- Ag2 Mg1 S4 Si1(110) in Pc, no. 7: r2SCAN+rVV10 (remark: perhaps lowered by a distortion) surface energy 0.49 J/m²